At the PBEsol level, Li2B2ZrO6 in R-3m, #166 (remark: without LO-TO splitting) shows a top optical phonon of 1227 cm-1.
According to PBEsol, AuMgSb in F-43m, #216 (remark: doubtful) has a density of states within about 0.4 eV of the Fermi level of 0.172 states/eV per atom.
According to BEEF-vdW, ordered In0.5Al0.5Bi in Pmmn, #59 (with the lattice vectors of InAlSb2) has a density of states within about 0.2 eV of the Fermi level of 0.433 states/eV per atom.
According to TM, NiAsS in Pmn21 has an energy of formation of -0.37 eV/atom.
According to SCAN, AlGeO3 in P-31m, #162 (remark: doubtful: it includes the strain energy of another functional's geometry) has an energy of formation of -2.54 eV/atom.
At the mBEEF level, In4BAs3Sb2 in Cm (remark: doubtful: it includes the strain energy of another functional's geometry) shows an energy of formation of -0.10 eV/atom.
According to r2SCAN, CuCdLaCa in F-43m, #216 has a density of states within about 0.2 eV of the Fermi level of 0.732 states/eV per atom, a mean Fermi velocity of 4.113 10⁵ m/s, a shear modulus (Hill average) of 20.36 GPa, a Young's modulus (Hill average) of 53.27 GPa, an elastic constant C11 of 69.53 GPa and an elastic constant C12 of 34.79 GPa.
According to HISS, SrCdSn2O6 in R3 (remark: doubtful: it includes the strain energy of another functional's geometry) has an energy of mixing from CdSnO3 and SrSnO3 in the R-3 structure of -0.161 meV/atom.
At the rVV10 level, TaMoS2Se2 in P-6m2, #187 shows a density of states within about 0.2 eV of the Fermi level of 0.522 states/eV per atom, a shear modulus (Hill average) of 28.22 GPa, a Young's modulus (Hill average) of 71.78 GPa, an elastic constant C11 of 171.7 GPa, an elastic constant C12 of 49.37 GPa and an elastic constant C13 of 13.14 GPa.
According to r2SCAN, Sn3ZnPb2Se6 in C2/m, #12 has a hole mass (harmonic mean over directions) of 0.270 m_e.
At the PBEsol level, In3AlP3Sb in Pmm2 (remark: without LO-TO splitting) shows a top optical phonon of 391 cm-1.
According to r2SCAN, GaY2BP4 in Pm has an energy of formation of -0.75 eV/atom.
According to optB86b-vdW, PbSnAg6Ba2 in Amm2, #38 (remark: doubtful: it includes the strain energy of another functional's geometry) has an energy of mixing from BaAg3Sn and BaAg3Pb in the I4mm structure of -2.639 meV/atom.
According to MACE-MPA-0 (machine-learned potential), Tl2LaAcSe3S in Pm, #6 has a transverse speed of sound in a polycrystal of 1.584 km/s and an elastic Debye temperature of 162.5 K.
According to PBEsol, RuV3 in Pm-3n, #223 (remark: without LO-TO splitting) has a top optical phonon of 348 cm-1.
According to LDA, Rb2TiCl4Br2 in I4/mmm (+2.4% biaxial strain in the (001) plane) (remark: without LO-TO splitting) has a top optical phonon of 339 cm-1.